First-principles data

formula & system & functional & remark & infrared intensity (per cell, field normal to the surface) [km/mol] \\
\hline
hydroxylated α-Al2O3(0001), with 15.3 bridging OH per nm² & band of the symmetric Mo-Cl stretch of Cl bonded to Mo (mixed with the motion of the slab's own bonds; one mode per cell) at the reacting site before the step O-MoCl4* + H2O → O-MoCl3(OH)* + HCl (earlier: MoCl5 binds at O-H and loses Cl as HCl), 1.4 nm² cell & r2SCAN+rVV10 & not checked against measurements; less sure, as it couples to atoms that were held & 21 \\
clean Ru(0001) & band of the bend of CH bonded to two C and Ru (mixed with the C-C stretch of CH bonded to two C and Ru; the 3rd highest in wavenumber of 6 such; 3 modes per cell) at the reacting site after the step RuCp2 → C10H9Ru* + H* (RuCp2 dissociates at a C-H bond of a ring), 1.0 nm² cell & DFT-PBEsol & not checked against measurements; the product may have lower forms & 0.5 \\
OH-terminated α-cristobalite SiO2(101) with 4.9 single Si-OH groups per nm² & band of the O-H stretch of weakly hydrogen-bonded OH bonded to Si (the higher in wavenumber of 2 such; 2 modes per cell) at the reacting site before the step O-SiMe3* + HfCl4 → O-HfCl3* + SiMe3Cl (earlier: SiMe3(NMe2) binds at O-H and loses NMe2 as HNMe2), 1.6 nm² cell & rev-vdW-DF2 & not checked against measurements & 1.4 \\
β-Si3N4(0001) with 6.0 NH2 and 6.0 NH per nm² & band of the wag of NH2 bonded to Si (mixed with the bend of NH bonded to two Si; one mode per cell) at the reacting site after the step Ru(dmbd)(CO)3 → Ru(dmbd)(CO)2* + CO (dmbd = 2,3-dimethylbutadiene), 1.5 nm² cell & r2SCAN+rVV10 & not checked against measurements; the product may have lower forms; less sure, as it couples to atoms that were held & 6.1 \\
hydroxylated monoclinic HfO2(-111), with 2.3 terminal OH and 2.3 bridging OH per nm² & band of the Hf-O stretch of OH bonded to Hf and Ru (one mode per cell) at the reacting site after the step O-H* + Ru(EtCp)(dmpd) → O-Ru(EtCp)* + Hdmpd (dmpd = 2,4-dimethylpentadienyl), 1.3 nm² cell & rev-vdW-DF2 & not checked against measurements; the product may have lower forms & 0.3 \\
bare Rh(111) & band of the in-plane vibration of H bonded to three Rh (the higher in wavenumber of 2 such; one mode per cell) at the reacting site after the step N2H4 → NHNH2* + H* (N2H4 dissociates at a bond to H), 1.0 nm² cell & rev-vdW-DF2 & not checked against measurements; the product may have lower forms & 0.0 \\
amorphous InGaZnO4 slab bearing 6.9 OH per square nanometer of surface & band of the scissor of CH2 bonded to C and Zn (one mode per cell) at the reacting site before the step O-H* + O-ZnEt* → (O)2Zn* + C2H6 (earlier: ZnEt2 binds at O-H and loses Et as C2H6), 1.2 nm² cell & r2SCAN+rVV10 & not checked against measurements; one small patch, and a learned potential made the glass & 0.9 \\
bare Ag(111) & band of the rock of CH3 bonded to Si (mixed with the antisymmetric Si-C stretch of CH3 bonded to Si; the 3rd highest in wavenumber of 3 such; 2 modes per cell) at the reacting site after the step SiMe3(NMe2) → SiMe3* + NMe2*, 1.2 nm² cell & rev-vdW-DF2 & not checked against measurements; the product may have lower forms & 0.1 \\